Task: estimate the DD-r2SCAN result for a Re substitutional on Hf in monoclinic hafnium oxide [P2<sub>1</sub>/c, No. 14] (total magnetic moment 1 μB for q = +2 and 2 μB for q = +1) (remark: such values missed their lab check).
Answer: vertical transition energy for radiative electron capture, initial charge state +2 3.43 eV and vertical electron photoionization energy of the defect in charge state +1 5.45 eV

Task: estimate the rev-vdW-DF2 result for Rh(cyclo[CH<sub>2</sub>CH<sub>2</sub>CHCHCH<sub>2</sub>CHCHCH]) adsorbed at the (111) face of Rh.
Answer: shortest Rh-Rh bond length at the adsorbate/surface interface 2.50 Å, largest Rh-C bond length inside the adsorbate 2.25 Å and largest C-C bond length inside the adsorbate 1.53 Å

Task: estimate the DFT (r2SCAN) result for the N-for-O substitution in amorphous In-Ga oxide with 1 In to every 5 Ga (in the 0 charge state, N bonding to Ga, Ga and In at 1.93, 1.97 and 2.17 Å, respectively) (remark: a learned potential made the glass).
Answer: atoms-in-molecules (AIM) charge on that nitrogen atom -1.14 e

Q: What does ωB97M-V/SMD//B3LYP-D4 give for the aqueous cleavage of the Si-H bond of Si(SiH3)(PH2)(OH)-H (a cluster model of silicon with phosphorus) by F⁻ (3 further explicit waters, etchant at 1 mol/L, associative path) (remark: this method missed its lab check; rough, as its top isn't a saddle)?
A: The Gibbs free energy barrier at 25 °C (largest rise from the reactants or any preceding minimum) is 83.1 kJ/mol, the log10 of the reaction rate per bond in 1/s from the Eyring equation at 25 °C with 1 M etchant is -1.8 and the decimal logarithm of the second-order Eyring rate coefficient per bond in dm³ mol⁻¹ s⁻¹ at 25 °C and infinite dilution is -1.8.

Q: What does DD-PBE0 on r2SCAN geometries give for an interstitial Na solute atom in hydrogen-containing amorphous silicon nitride (SiN:H, 20% H) (q = +1, midgap Fermi level, mean over the most stable site in each supercell) (remark: not checked against measurements; the glass is a bond-switching model; the guest binds to a flaw of the glass in some cells)?
A: The solution energy relative to a free Na atom is -2.16 eV.

Q: What does scalar-relativistic r2SCAN give for an isolated system of one neutral phosphorus atom and one neutral gallium atom (pair potential normalized to the Coulomb repulsion of the bare nuclei, lowest electronic state obtained) (remark: not checked against measurements)?
A: The screening function at r = 0.2 Å is 0.264, the screening function at r = 0.25 Å is 0.206, the screening function at r = 0.3 Å is 0.161, the screening function at r = 0.35 Å is 0.126, the screening function at r = 0.4 Å is 0.101 and the screening function at r = 0.45 Å is 0.0822.

Q: What does DFT (r2SCAN) give for a Ga atom (bonded to 5 O; 3.71 Å from the defect) at interstitial H (charge -1; as H on metal; nearest metals Ga at 1.5 Å, Ga at 2.9 Å, Ga at 2.9 Å, Ga at 3.0 Å and Ga at 3.3 Å) in am-Ga<sub>2</sub>O<sub>3</sub> (remark: such values missed their lab check; a learned potential made the glass; usually not the lowest form at this charge; the sign means little, as η is near 1)?
A: The C_Q(⁷¹Ga) is -23.2 MHz and the quadrupole asymmetry parameter η is 0.92.

Q: What does a collision-limit estimate on CCSD(T)//PBE0-D3(BJ) give for the gas-phase reaction BH2(NH2) → BH2 + NH2 (remark: not checked against measurements)?
A: The log10 of the upper limit to the high-pressure-limit rate constant (s⁻¹) at 200 °C is -46.0, the log10 of the upper limit to the high-pressure-limit rate constant (s⁻¹) at 300 °C is -34.8 and the log10 of the upper limit to the high-pressure-limit rate constant (s⁻¹) at 400 °C is -26.8.

Task: estimate the transition-state theory on rev-vdW-DF2//r2SCAN+rVV10 result for the reaction [CHO2]* + Mo(CO)6 → [CHO2]Mo(CO)5* + CO at a full inhibitor layer of HCOOH (bound by HCOOH + NH2* → CHO2* + NH3; 4.3 per nm²), less one molecule per cell, on amorphous Si3N4 with 4.3 NH2 and 4.3 NH per nm² (1.16 nm² cell, gas at 10 Pa) (remark: not checked against measurements; its edge-sharing tetrahedra may be unusually reactive; one patch of a glass that a learned potential made; the slab has a lower form; with estimated vibrations).
Answer: Arrhenius activation energy of the reaction from the adsorbed state at 250 °C 1.27 eV, log10 of the rate constant from the adsorbed state in s⁻¹ at 250 °C 1.1, log10 of the backward rate constant (s⁻¹) at 250 °C 7.4 and log10 of the probability of reaction per gas-surface collision at 250 °C -11.2

Task: estimate the DFT (LDA) result for rutile TiO<sub>2</sub> with 1 Ti replaced by Be and 1 oxygen vacancy in a supercell of 12 formula units (configuration: lowest energy found, geometry: stress-free, space group: P1, axes: ideal rutile with a ≤ b, single domain, 0 K, fixed strain) (remark: the same calculation in r2SCAN+rVV10 missed its lab check; the cell is polar, so this may be a frozen ferroelectric's response; undoped rutile TiO2 comes out much too soft).
Answer: lowest principal static dielectric constant 75.0, second-largest principal static dielectric constant 81.3 and largest principal zero-frequency dielectric constant 160

Q: What does r2SCAN + Boltzmann transport with a constant mean free path give for Ta<sub>6</sub>Ga<sub>5</sub> [P6<sub>3</sub>/mmc, No. 194] (r2SCAN-relaxed structure) (remark: not checked against measurements)?
A: The three-axis-averaged transverse orbital Δρ/ρ(0) at Bℓ = 100 T nm (ℓ the mean free path) is 2.6 %, the three-axis-averaged transverse orbital Δρ/ρ(0) at Bℓ = 1000 T nm (ℓ the mean free path) is 59 %, the longitudinal orbital magnetoresistance Δρ/ρ at Bℓ = 100 T nm, averaged over three axes is 1.5 % and the longitudinal orbital magnetoresistance Δρ/ρ at Bℓ = 1000 T nm, averaged over three axes is 23 %.

Task: estimate the PBEsol on r2SCAN+rVV10 geometries result for the short-circuited V/PbTiO<sub>3</sub>/V heterostructure (tetragonal P4mm film, all layers (001)-oriented) (16 cation planes thick, ending in TiO2 below and PbO above, bcc V strained to fit the film, abrupt single-domain model, polarized toward the top interface) (remark: the same calculation in HSE06 missed its lab check; the electrode is strained by up to 7.9%; carriers spilled into the film in r2SCAN+rVV10, so barriers and fields reflect a pinned band edge, not the interface).
Answer: electron injection barrier at the electrode from which the polarization points away -0.06 eV, Φ<sub>n</sub> (P pointing toward the interface) 0.02 eV, p-type SBH (polarization away from the interface) 1.79 eV and hole Schottky barrier height with polarization pointing toward the interface 1.70 eV